Computed values

formula; case; method; remark; N-O distance in the transition state (breaking bond) [Å]; magnitude of the transition state's imaginary frequency (rigid slab) [cm-1]; net Bader charge on the adsorbate in the transition state [e]; zero-point correction to the forward barrier [eV]
bond-breaking step N2O* → N2* + O* on oxygen-precovered iridium (111), 9.7 O nm⁻²; slab area 1.03 × 10⁻¹⁴ cm² per cell; rev-vdW-DF2; "the layer rearranges into a higher form than its reference, and a lower one may exist; the search may have missed a lower arrangement of the layer"; 1.56; 494; -0.65; -0.06